Calculated properties

wurtzite GaN, vacancy–Mn defect pair (VN–MnGa), charge +2, spin 3/2, about Cs symmetry, nucleus: Ga with 4 N at 1.93 to 1.99 Å, 3.17 Å from the atom with the most spin, mean of 2 alike by r2SCAN on HSE06 geometries (remark: may be spin-contaminated) -> nuclear quadrupole coupling constant (NQCC) of gallium-69 11.3 MHz, N↑ − N↓ in the atom's Voronoi cell 0.010 electrons
SiC (P63mc), interstitial F at the Si core of the basal 30° Shockley partial, 4H polytype, Burgers vector 1/3⟨1-100⟩, line along ⟨11-20⟩, glide plane (0001), core structure: glide set, with its core atoms paired along the line, one defect per 12.3 Å of line by dielectric-dependent r2SCAN hybrid on r2SCAN geometries (remark: the same calculation in r2SCAN missed its lab check in Si) -> segregation energy from the bulk (charge state -1) to the dislocation core (charge state +1), Fermi level at mid-gap, sign chosen so that positive means attraction 2.23 eV
Re_5/h-BN monolayer, most stable cluster geometry obtained, surface reaction not included by rev-vdW-DF2 (remark: the same calculation in r2SCAN+rVV10 missed its lab check) -> island binding energy per atom with respect to well-separated adatoms (> 0 if bound) 3.94 eV, dissociation energy for loss of one atom as an isolated adatom 5.51 eV, excess energy per atom relative to the bulk metal 3.95 eV, average energy per atom needed to remove all atoms of the cluster from the surface to vacuum as free atoms 4.13 eV, fragmentation energy into adsorbed clusters of 3 and 2 atoms 6.34 eV
quartz (SiO<sub>2</sub>) (P3<sub>2</sub>21), Tc-on-Si substitution (TcSi), charge -1, spin 2, about C2 symmetry, nucleus: Si with 4 O at 1.58 to 1.63 Å, 3.19 Å from the atom with the most spin, mean of 2 alike by DD-PBE0 on HSE06 geometries (remark: the isotropic part lacks core polarization) -> Fermi-contact hyperfine coupling a for silicon-29 -4.91 MHz, anisotropic part b of the silicon-29 hyperfine interaction (where A∥ = a + 2b) -0.67 MHz